First-principles data

a-GaZnO (Ga:Zn = 5:1), O atom (bonded to 1 Ga and 2 Zn at 1.78 to 1.97 Å), non-defective cell, melt-quench realization 6 by r2SCAN (remark: such values missed their lab check; a learned potential made the glass) → ¹⁷O C_Q 5.02 MHz, asymmetry ηQ of the quadrupole coupling tensor 0.58
rutile GeO2 (P42/mnm), Gd on Ge's site by DD-RSH-CAM (remark: a further charge may be stable; this method missed its lab check) → highest thermodynamically stable charge state 1 e, lowest stable charge state -1 e